[r²SCAN] Ti3VW [P-1]: net spin moment = 0.00 μB/atom